DFT results

We ran r2SCAN+rVV10 on AsBaH in #11 and found that its electron effective mass at 7° from the normal to the ab plane is 0.27 m_e, its electron effective mass along [010] is 0.50 m_e and its electron effective mass at 7° from the a axis is 0.74 m_e. When Br5ClRb2Sn in #107 is calculated with r2SCAN+rVV10, the conduction-band effective mass parallel to the ab plane is 0.36 m_e and the effective electron mass in the c direction is 0.39 m_e. We ran r2SCAN on BaF5Ga in #15 and found that its conduction-band effective mass at 12° from the c axis is 0.55 m_e, its CB effective mass m_e* at 12° from the a* direction is 0.57 m_e and its electron effective mass along [010] is 0.63 m_e. When Cl9Cr2K3Li in #164 is calculated with r2SCAN+U, the conduction-band effective mass parallel to the ab plane is 0.86 m_e and the effective electron mass in the c direction is 1.6 m_e. We ran r2SCAN on Ge3Si2O(PO4)6 in P-31c and found that its conduction-band effective mass parallel to the ab plane is 0.73 m_e and its effective electron mass in the c direction is 0.59 m_e. We ran r2SCAN+rVV10 on C18H13BF2N2O3 in P-1 and found that its m_e* (5° from [111]) is 11 m_e and its m_e* (13° from [11−1]) is 20 m_e. We ran r2SCAN+rVV10 on C12H12CoN10O10S2 in #2 and found that its electron effective mass at 5° from the b axis is 5.4 m_e and its electron effective mass at 12° from the a axis is 23 m_e. We ran r2SCAN+U+rVV10 on NH4Ti(C2O4)2·2H2O in P6422 and found that its conduction-band effective mass parallel to the ab plane is 5.8 m_e.